Computed values

When PH3 on the Al/Rh-terminated (110) surface of RhAl is calculated with rev-vdW-DF2 (remark: this method missed its lab check on binding energies), the ΔG of adsorption at 200 °C and a pressure of 10 Pa, harmonic adsorbate model is -0.42 eV, the ΔG of adsorption at 300 °C and a pressure of 10 Pa, harmonic adsorbate model is -0.19 eV and the ΔG of adsorption at 400 °C and a pressure of 10 Pa, harmonic adsorbate model is 0.03 eV.

We ran rev-vdW-DF2 on Cu(iPr-amd) adsorbed on Al-terminated θ-CuAl2(001) (iPr-amd: N,N'-diisopropylacetamidinate) (remark: this method missed its lab check on binding energies) and found that its ΔG of adsorption at 200 °C and a pressure of 10 Pa, harmonic adsorbate model is -2.69 eV, its ΔG of adsorption at 300 °C and a pressure of 10 Pa, harmonic adsorbate model is -2.38 eV and its ΔG of adsorption at 400 °C and a pressure of 10 Pa, harmonic adsorbate model is -2.06 eV.

When CH3NH2 adsorbed on Ru(0001) is calculated with r2SCAN+rVV10//rev-vdW-DF2 (remark: the same calculation in rev-vdW-DF2 missed its lab check on binding energies), the ΔG of adsorption at 200 °C and a pressure of 10 Pa, harmonic adsorbate model is -0.27 eV, the ΔG of adsorption at 300 °C and a pressure of 10 Pa, harmonic adsorbate model is -0.03 eV and the ΔG of adsorption at 400 °C and a pressure of 10 Pa, harmonic adsorbate model is 0.21 eV.

We ran rev-vdW-DF2 on AlH2(Me-amd)* on Al–Ir-terminated IrAl(110) (Me-amd: N,N'-dimethylacetamidinate) (remark: this method missed its lab check on binding energies; a bond is so stretched that an adsorbate may be little more than its pieces) and found that its ΔG of adsorption at 200 °C and a pressure of 10 Pa, harmonic adsorbate model is -2.54 eV, its ΔG of adsorption at 300 °C and a pressure of 10 Pa, harmonic adsorbate model is -2.27 eV and its ΔG of adsorption at 400 °C and a pressure of 10 Pa, harmonic adsorbate model is -2.00 eV.

When SiF4 on the Co/Si-terminated (110) surface of CoSi2 is calculated with optB88-vdW//rev-vdW-DF2 (remark: the same calculation in rev-vdW-DF2 missed its lab check on binding energies), the ΔG of adsorption at 200 °C and a pressure of 10 Pa, harmonic adsorbate model is 0.78 eV, the ΔG of adsorption at 300 °C and a pressure of 10 Pa, harmonic adsorbate model is 0.99 eV and the ΔG of adsorption at 400 °C and a pressure of 10 Pa, harmonic adsorbate model is 1.19 eV.

We ran r2SCAN+rVV10//rev-vdW-DF2 on the CH3NCH2/Cu(111) adsorption system (remark: the same calculation in rev-vdW-DF2 missed its lab check on binding energies) and found that its ΔG of adsorption at 200 °C and a pressure of 10 Pa, harmonic adsorbate model is 0.25 eV, its ΔG of adsorption at 300 °C and a pressure of 10 Pa, harmonic adsorbate model is 0.49 eV and its ΔG of adsorption at 400 °C and a pressure of 10 Pa, harmonic adsorbate model is 0.73 eV.

When adsorbed CH4 on the Ni-terminated (100) surface of δ-Ni2Si (axis convention b < a < c) is calculated with rev-vdW-DF2 (remark: this method missed its lab check on binding energies), the ΔG of adsorption at 200 °C and a pressure of 10 Pa, harmonic adsorbate model is 0.65 eV, the ΔG of adsorption at 300 °C and a pressure of 10 Pa, harmonic adsorbate model is 0.83 eV and the ΔG of adsorption at 400 °C and a pressure of 10 Pa, harmonic adsorbate model is 1.00 eV.

When the cyclo[CH2CH2CH2CH2CH2CH2] surface species on molybdenum (321) is calculated with rev-vdW-DF2 (remark: this method missed its lab check on binding energies), the ΔG of adsorption at 200 °C and a pressure of 10 Pa, harmonic adsorbate model is 0.44 eV, the ΔG of adsorption at 300 °C and a pressure of 10 Pa, harmonic adsorbate model is 0.67 eV and the ΔG of adsorption at 400 °C and a pressure of 10 Pa, harmonic adsorbate model is 0.90 eV.

We ran r2SCAN+rVV10//rev-vdW-DF2 on HCl adsorbed on the Si-terminated (10-11) surface of hexagonal MoSi2 (remark: the same calculation in rev-vdW-DF2 missed its lab check on binding energies; some starts fell apart, so it may be short-lived) and found that its ΔG of adsorption at 200 °C and a pressure of 10 Pa, harmonic adsorbate model is 0.69 eV, its ΔG of adsorption at 300 °C and a pressure of 10 Pa, harmonic adsorbate model is 0.88 eV and its ΔG of adsorption at 400 °C and a pressure of 10 Pa, harmonic adsorbate model is 1.07 eV.

We ran RPBE//rev-vdW-DF2 on the HI/Rh(111) adsorption system (remark: the same calculation in rev-vdW-DF2 missed its lab check on binding energies; some starts fell apart, so it may be short-lived) and found that its ΔG of adsorption at 200 °C and a pressure of 10 Pa, harmonic adsorbate model is 0.88 eV, its ΔG of adsorption at 300 °C and a pressure of 10 Pa, harmonic adsorbate model is 1.09 eV and its ΔG of adsorption at 400 °C and a pressure of 10 Pa, harmonic adsorbate model is 1.29 eV.

We ran rev-vdW-DF2 on adsorbed SiBr4 on Si-terminated tetragonal WSi2(112) (remark: this method missed its lab check on binding energies) and found that its ΔG of adsorption at 200 °C and a pressure of 10 Pa, harmonic adsorbate model is 0.75 eV, its ΔG of adsorption at 300 °C and a pressure of 10 Pa, harmonic adsorbate model is 1.00 eV and its ΔG of adsorption at 400 °C and a pressure of 10 Pa, harmonic adsorbate model is 1.25 eV.

We ran rev-vdW-DF2 on MoF5 adsorbate on Mo3Si(110), Si-terminated (remark: this method missed its lab check on binding energies; some starts fell apart, so it may be short-lived) and found that its ΔG of adsorption at 200 °C and a pressure of 10 Pa, harmonic adsorbate model is -1.36 eV, its ΔG of adsorption at 300 °C and a pressure of 10 Pa, harmonic adsorbate model is -1.05 eV and its ΔG of adsorption at 400 °C and a pressure of 10 Pa, harmonic adsorbate model is -0.75 eV.

When CH3Br on the Si-terminated C49-TiSi2(021) surface (a < c < b) is calculated with optB88-vdW//rev-vdW-DF2 (remark: the same calculation in rev-vdW-DF2 missed its lab check on binding energies), the ΔG of adsorption at 200 °C and a pressure of 10 Pa, harmonic adsorbate model is 0.70 eV, the ΔG of adsorption at 300 °C and a pressure of 10 Pa, harmonic adsorbate model is 0.92 eV and the ΔG of adsorption at 400 °C and a pressure of 10 Pa, harmonic adsorbate model is 1.14 eV.

When CH3CHCHC(CH3)O on the Al/Sc-terminated (111) surface of Al3Sc is calculated with r2SCAN+rVV10//rev-vdW-DF2 (remark: the same calculation in rev-vdW-DF2 missed its lab check on binding energies), the ΔG of adsorption at 200 °C and a pressure of 10 Pa, harmonic adsorbate model is -0.94 eV, the ΔG of adsorption at 300 °C and a pressure of 10 Pa, harmonic adsorbate model is -0.64 eV and the ΔG of adsorption at 400 °C and a pressure of 10 Pa, harmonic adsorbate model is -0.35 eV.

We ran rev-vdW-DF2 on N(CH3)3 adsorbed on Ir(111) (remark: this method missed its lab check on binding energies) and found that its ΔG of adsorption at 200 °C and a pressure of 10 Pa, harmonic adsorbate model is -0.08 eV, its ΔG of adsorption at 300 °C and a pressure of 10 Pa, harmonic adsorbate model is 0.18 eV and its ΔG of adsorption at 400 °C and a pressure of 10 Pa, harmonic adsorbate model is 0.45 eV.

We ran optB88-vdW//rev-vdW-DF2 on (CH3)3CNH2 adsorbate on TaSi2(10-12), Si-terminated (remark: the same calculation in rev-vdW-DF2 missed its lab check on binding energies) and found that its ΔG of adsorption at 200 °C and a pressure of 10 Pa, harmonic adsorbate model is 0.14 eV, its ΔG of adsorption at 300 °C and a pressure of 10 Pa, harmonic adsorbate model is 0.40 eV and its ΔG of adsorption at 400 °C and a pressure of 10 Pa, harmonic adsorbate model is 0.66 eV.

We ran r2SCAN+rVV10//rev-vdW-DF2 on AlF on the Al/Ni-terminated (110) surface of NiAl (remark: the same calculation in rev-vdW-DF2 missed its lab check on binding energies) and found that its ΔG of adsorption at 200 °C and a pressure of 10 Pa, harmonic adsorbate model is -1.55 eV, its ΔG of adsorption at 300 °C and a pressure of 10 Pa, harmonic adsorbate model is -1.32 eV and its ΔG of adsorption at 400 °C and a pressure of 10 Pa, harmonic adsorbate model is -1.09 eV.

When SiCl3N(CH3)2 adsorbate on NiSi2(111), Si-terminated is calculated with r2SCAN+rVV10//rev-vdW-DF2 (remark: the same calculation in rev-vdW-DF2 missed its lab check on binding energies), the ΔG of adsorption at 200 °C and a pressure of 10 Pa, harmonic adsorbate model is 0.72 eV, the ΔG of adsorption at 300 °C and a pressure of 10 Pa, harmonic adsorbate model is 0.98 eV and the ΔG of adsorption at 400 °C and a pressure of 10 Pa, harmonic adsorbate model is 1.25 eV.

We ran rev-vdW-DF2 on the NH3/Pt(111) adsorption system (remark: this method missed its lab check on binding energies) and found that its ΔG of adsorption at 200 °C and a pressure of 10 Pa, harmonic adsorbate model is -0.05 eV, its ΔG of adsorption at 300 °C and a pressure of 10 Pa, harmonic adsorbate model is 0.17 eV and its ΔG of adsorption at 400 °C and a pressure of 10 Pa, harmonic adsorbate model is 0.39 eV.

When C2H2 adsorbate on PtSi(011) with Si termination, indexed with axes b < a < c is calculated with rev-vdW-DF2 (remark: this method missed its lab check on binding energies), the ΔG of adsorption at 200 °C and a pressure of 10 Pa, harmonic adsorbate model is -1.02 eV, the ΔG of adsorption at 300 °C and a pressure of 10 Pa, harmonic adsorbate model is -0.77 eV and the ΔG of adsorption at 400 °C and a pressure of 10 Pa, harmonic adsorbate model is -0.52 eV.